First-principles data

formula  symmetry  functional  CBM effective mass [mₑ]
RbPbSbBr6  P312  PBEsol  0.59